O vacancy near the Al$_2$O$_3$/As-terminated In$_{0.5}$Ga$_{0.5}$As(001) interface, 4.6 Å into the amorphous Al2O3 from interface 2, the lower As-terminated (001) face of In0.5Ga0.5As against Al2O3, at a site bonded to 3 Al
functional: r²SCAN
remark: one site in one model; shallow levels aren't counted
stable charge state q for E$_F$ anywhere in the In$_{0.5}$Ga$_{0.5}$As band gap: 0.00 e